| Crystal | Case | Functional | Sphere-projected magnetic moment of the leaving fragment at 124.87 fs [μ_B] | Sphere-projected magnetic moment of the leaving fragment at 152.17 fs [μ_B] |
|---|---|---|---|---|
| fluorinated α-Al2O3(0001), with 5.1 terminal F and 5.1 bridging F per nm² | recoil ejection of AlF from the surface, kick along the outward normal to the group AlF as a whole with ligands that it shared with its neighbours, which has 5 Al-O and 2 F-Al bonds to the surface and whose Al lies 3.24 Å below the highest atom, 1.37 nm² cell at 0 K, one trajectory after a recoil of 33.07 eV, the departing fragment being the kicked atoms with any ligands that hung on them, less any that have broken away | r2SCAN molecular dynamics | 0.23 | 0.30 |